* InGaZnO4 in the amorphous phase, Ga atom (bonded to 4 O; 3.67 Å from the defect) at interstitial H (charge -1; as a hydroxyl; nearest metals Zn at 2.4 Å, Zn at 2.5 Å, In at 2.6 Å, Zn at 3.0 Å and Ga at 3.4 Å): HSE06 on r2SCAN geometries (remark: such values missed their lab check; a learned potential made the glass; metals trap two of the electrons, and in HSE06 such forms are almost never as stable as charge +1) C_Q(⁷¹Ga) -18.0 MHz
* In-Ga-Zn oxide (amorphous, 1:3:6 metal atomic ratio), Ga atom (bonded to 4 O at 1.77 to 1.90 Å), pristine, quenched model 4: HSE06 on r2SCAN geometries (remark: such values missed their lab check; a learned potential made the glass) C_Q(⁷¹Ga) -16.2 MHz
* In-Ga-Zn oxide (amorphous, 2:1:1 metal atomic ratio), Ga atom (bonded to 4 O; to 5 O without the defect; 2.36 Å from the defect) at an O vacancy (charge +2; the missing O was bonded to 2 In, 1 Ga and 1 Zn; nearest metals Zn at 2.2 Å, Ga at 2.4 Å, In at 2.4 Å, In at 2.6 Å and Zn at 3.5 Å): LAK on r2SCAN geometries (remark: such values missed their lab check; a learned potential made the glass) C_Q(⁷¹Ga) 18.9 MHz
* amorphous Ga2O3, Ga atom (bonded to 4 O; 3.35 Å from the defect) at interstitial H (charge -1; as a hydroxyl; nearest metals Ga at 2.5 Å, Ga at 2.5 Å, Ga at 2.8 Å, Ga at 3.0 Å and Ga at 3.0 Å): r²SCAN (remark: such values missed their lab check; a learned potential made the glass; metals trap two of the electrons, and in HSE06 such forms are almost never as stable as charge +1; includes a lasting rearrangement of the glass; the sign means little, as η is near 1) C_Q(⁷¹Ga) 25.1 MHz, asymmetry η_Q of the quadrupole coupling tensor 0.96
* amorphous In-Ga oxide (In:Ga = 1:1), Ga atom (bonded to 4 O at 1.81 to 1.88 Å), defect-free, quenched sample 3: r2SCAN with semicore states (remark: such values missed their lab check; a learned potential made the glass) C_Q(⁷¹Ga) 10.7 MHz
* non-crystalline In-Ga oxide of metal composition In:Ga = 1:5, Ga atom (bonded to 5 O; 3.24 Å from the defect) at interstitial H (charge -1; as H on metal; nearest metals Ga at 1.6 Å, Ga at 2.6 Å, Ga at 3.1 Å, Ga at 3.2 Å and Ga at 3.3 Å): LAK on r2SCAN geometries (remark: such values missed their lab check; a learned potential made the glass; usually not the lowest form at this charge) C_Q(⁷¹Ga) 24.9 MHz
* amorphous In-Ga-Zn oxide (In:Ga:Zn = 1:2:1), Ga atom (bonded to 4 O; 2.42 Å from the defect) at interstitial H (charge +1; as a hydroxyl; nearest metals Ga at 2.4 Å, Ga at 2.4 Å, Ga at 2.7 Å, Ga at 2.8 Å and Ga at 3.2 Å): LAK on r2SCAN geometries (remark: such values missed their lab check; a learned potential made the glass; includes a lasting rearrangement of the glass) C_Q(⁷¹Ga) 20.1 MHz
* non-crystalline Ga-Zn oxide of metal composition Ga:Zn = 5:1, Ga atom (bonded to 5 O; 2.69 Å from the defect) at interstitial H (charge -1; as H on metal; nearest metals Ga at 1.7 Å, Ga at 2.0 Å, Ga at 2.2 Å, Ga at 2.7 Å and Ga at 2.9 Å): LAK on r2SCAN geometries (remark: such values missed their lab check; a learned potential made the glass; usually not the lowest form at this charge) C_Q(⁷¹Ga) 22.7 MHz